DFT results

Crystal & Case & Functional & Remark & Stable charge state q at E$_F$ = E$_V$ (4H-SiC) [e] & Defect charge state with the Fermi level at the conduction band edge of 4H-SiC [e] \\
\hline
a C dangling bond (backed by three Si) with added Cl near the interface of Al2O3 on 4H-SiC(0001) & 1.1 Å into the 4H-SiC from interface 2, the C face, (000-1), of 4H-SiC against Al2O3 & r²SCAN & one site in one model; shallow levels aren't counted; a lower structure may be missing; the passivant doesn't stay bonded at the defect; the defect moves or rebonds away from this site; its depth differs with its charge & -1 & -2 \\
a C vacancy with added 2 H near the interface of SiO2 on the polar faces of 4H-SiC & 3.8 Å into the 4H-SiC from interface 1, the Si face, (0001), of 4H-SiC against SiO2 & HSE06 & one site in one model; shallow levels aren't counted & 2 & -2 \\